Compound & System & Theory & Remark & Stable charge with the Fermi level at the VBM of GaN [e] & Stable charge with the Fermi level at the CBM of GaN [e] \\
\hline
Ga vacancy point defect near the junction of GaN(0001) and Al₀.₂₅Ga₀.₇₅N lattice-coherent with it in the plane & 1.0-Å depth in Al₀.₂₅Ga₀.₇₅N relative to interface 2, where Al₀.₂₅Ga₀.₇₅N meets the (0001̄) N-face of GaN, 4 bonds to N & HISS & one site in one model; shallow levels aren't counted; the defect moves or rebonds away from this site; a broken-symmetry spin state & 4 & -3 \\